We ran r²SCAN on CrV7 (No. 139) and found that its number of electrons in occupied 3d states per V atom is 4.0, its V 3d-band center vs. E_F (occupied states) is -1.41 eV, its number of electrons in occupied 3d states per Cr atom is 5.3 and its Cr 3d-band center vs. E_F (occupied states) is -1.48 eV.
When Sr2AgIn3 (Cm) is calculated with r²SCAN, the width of the hyperbolic frequency range is 0.00 eV and the mean imaginary dielectric constant ε₂ due to interband transitions at wavelengths of 800 to 2500 nm is 28.
We ran r2SCAN+rVV10 on CeAgCsBr6 (No. 163) and found that its formation enthalpy is -1.52 eV per atom.
When NbPr3O7 (No. 63) is calculated with r²SCAN, the number of electrons in occupied 5d states per Pr atom is 1.2, the normalized first moment of the occupied Pr 5d projected density of states about the VBM is -2.27 eV, the number of electrons in occupied 4d states per Nb atom is 2.5, the normalized first moment of the occupied Nb 4d projected density of states about the VBM is -3.67 eV, the number of electrons in occupied 2p states per O atom is 4.9 and the normalized first moment of the occupied O 2p projected density of states about the VBM is -1.84 eV.